CN* → C* + N* on Rh(100) / RPBE//rev-vdW-DF2 / activation barrier from the adsorbed reactant 1.72 eV
CH3C(O)CHC(CH2)O* dissociation to CH2C(O)CHC(CH2)O* + H* at the (100) surface of iridium / rev-vdW-DF2 (remark: this method missed its lab check) / activation barrier from the adsorbed reactant 0.58 eV
the reaction N2H4* → 2 NH2* on Mo(110) precovered with 4.5 N(CH3)2 per nm², 1.12 nm² cell / rev-vdW-DF2 (remark: this method missed its lab check on clean surfaces' barriers; the layer rearranges into a higher form than its reference, and a lower one may exist; the barrier may be too high, as the path starts above the reactants' lowest state) / activation barrier from the adsorbed reactant 0.83 eV / reverse activation barrier from the separately adsorbed products 3.72 eV
the reaction HCOOH* → HCOO* + H* on Ru(10-15) precovered with 0.6 cymene per nm², 1.69 nm² cell, cymene: p-cymene / r2SCAN+rVV10//rev-vdW-DF2 (remark: the same calculation in rev-vdW-DF2 missed its lab check on clean surfaces' barriers; an adsorbed state may be short-lived; the search may have missed a lower arrangement of the layer) / activation barrier from the adsorbed reactant 0.59 eV
the reaction [CH3][N]1[SiH2]2[N]([CH3])[C]12[CH3]* → cyclo[C(CH3)(NCH3)N(CH3)SiH2]* on Ni/Si-terminated NiSi(010) (axes b < a < c) / rev-vdW-DF2 (remark: this method missed its lab check; a bond is so stretched that an adsorbate may be little more than its pieces; further bonds break past the saddle; the top lies below the separated reactants or products) / activation barrier from the adsorbed reactant 0.26 eV
the reaction C2H4* → CH2CH* + H* on Al-terminated D023-ZrAl3(110) / r2SCAN+rVV10//rev-vdW-DF2 (remark: the same calculation in rev-vdW-DF2 missed its lab check) / activation barrier from the adsorbed reactant 1.25 eV / energy of the transition state relative to the gas-phase reactant 0.18 eV